{"compound": "a free-standing (001) film of 4 cation layers cut from polar orthorhombic (Pca21) Hf0.5Zr0.5O2", "system": "polar axis c, Hf and Zr in alternate planes, with 2 H2O taken up on each face per 26 Å² cell", "method": "r²SCAN+rVV10", "remark": "not checked against measurements; it may have no barrier to the lower form; only metastable", "mean d(M–O_3c) at the P⁻ surface [Å]": 2.09, "mean atoms-in-molecules (AIM) charge per O atom bonded to 3 cations at the negative (P−) polar face [e]": -1.31, "avg. OH–cation bond length (CN 2, negative polar face) [Å]": 2.20, "average Bader charge q_B of OH bridging 2 cations on the negatively polarised face [e]": -0.70}